First-principles data

| compound | space group | functional | remark | result |
|---|---|---|---|---|
| EuBi(BO3)2 | R-3 | r2SCAN+rVV10 | the magnetic order is undecided | maximum local magnetic moment 6.00 μB; volume magnetization μ$_{0M}$ 0.55 T; energy of the lowest non-ferromagnetic order relative to the ferromagnetic state 0.0 meV per magnetic atom |
| Sn2MnLiS6 | #12 | PBE | - | maximum local magnetic moment 2.21 μB; volume magnetization μ$_{0M}$ 0.00 T; abs((N_↑ − N_↓)/(N_↑ + N_↓)) at E$_{F}$ 0.0 %; energy of the lowest non-ferromagnetic order relative to the ferromagnetic state -0.6 meV per magnetic atom |